Compound & Space group & Theory & Calculated band gap [eV] \\
\hline
CuMg$_{17}$(CN$_{2}$)$_{18}$ & C2/m & DFT-r2SCAN & 0.16 \\